First-principles data

Within DFT-PBE, KAgIn2Se4 (space group I-4) is found to have a GH of 5.35 GPa, a VRH Young's modulus of 15.12 GPa, a largest normal-mode wavenumber at the simulation cell's Brillouin-zone center of 200.3 cm^-1, a ν (Hill average) of 0.412, a polycrystalline longitudinal elastic wave velocity vl of 2.835 km/s and a polycrystalline shear wave velocity of 1.095 km/s.
Within DFT-PBEsol, the V_Nb× defect in trigonal TaNbC (space group P3m1) (calculated in a cell of 27 atoms) is found to have an average outward movement of the atoms coordinating the defect site of 0.076 angstrom and a largest displacement of a host atom of 0.076 angstrom.
Within DFT-PBEsol, rhombohedral ordered Zr0.5Ti0.5N(11-20) surface (space group R-3m) (slab thickness = 9.3 Å) is found to have an average nearest-neighbour interatomic distance of 2.086 angstrom, a film thickness measured between the outermost atomic centers of 7.664 angstrom and a shortest interatomic distance d_min of 1.972 angstrom.
Within DFT (LDA), tetragonal ordered Sn0.5Ge0.5O2(100) surface (space group P-42_1m) (slab thickness = 4.7 Å) is found to have an E_vac − E_VBM of 8.2 eV.